DFT results

thermal ALD, film: CoSi, starting surface: CoSi(100), mixed Co/Si termination, pulse sequence: Co2(CO)8, SiH3CH3, doses: 10 Pa for 2 s then 100 Pa for 10 s, with 5 s purges / a mean-field microkinetic model on rev-vdW-DF2 (worse than guessing on published processes) (remark: this model missed its lab check; growth from the precursor alone may be false; the model has no sink for the precursor's carbon, so any that stays limits growth; saturation is unsure, as dense layers rebuild the surface; no growth of CoSi, with solid C favoured; that may be false, as this functional puts deposition too far uphill; not yet steady; a gap in growth may be false, as a full layer can jam in the model) / net Co loading per cycle at T = 200 °C 0.10 atoms/nm² / net Si loading per cycle at T = 200 °C 0.20 atoms/nm²
Co(CH2CHCH2)(CO)3/SiH2I2 thermal ALD of CoSi2 (Co(CH2CHCH2)(CO)3 dosed first) on Si-terminated CoSi2(111), doses: 10 Pa for 2 s then 100 Pa for 10 s, with 5 s purges / a mean-field microkinetic model on optB88-vdW//rev-vdW-DF2 (worse than guessing on published processes) (remark: this model missed its lab check; growth from the precursor alone may be false; the model has no sink for the precursor's carbon, so any that stays limits growth; no growth of CoSi2, with solid C favoured; that may be false, as this functional puts deposition too far uphill; not yet steady) / net Co loading per cycle at T = 100 °C 0.00 atoms/nm² / net Si loading per cycle at T = 100 °C 0.00 atoms/nm² / net Co loading per cycle at T = 200 °C 0.098 atoms/nm² / net Si loading per cycle at T = 200 °C 0.20 atoms/nm²